Calculated properties

Within r2SCAN+SOC, B substituting for C (next to 6 Ti) in Ti2Mo2C3 (space group R-3m) (1 in 12) is found to have a density of states within about 0.4 eV of the Fermi level of 0.312 states/eV per atom.
The (010) surface of Cu2CdGeSTe3 (space group Cm) (4.2 Å film) was studied in GGA-PBEsol, where its surface energy equals 0.4 J/m2.
A Pd atom occupying a Ni lattice site (PdNi) in tetragonal Fe2 Hf3 Ni1 (space group P4/mmm) (1 in 4) was studied in r2SCAN+rVV10, where its substitution energy equals -0.3 eV.
A neutral S vacancy (next to 2 La and 4 Y) in La3Y5S8 (space group R-3m) (32-atom cell, from the pure elements) was studied in SevenNet-l3i5 (machine-learned potential), where its defect formation energy equals 4.3 eV.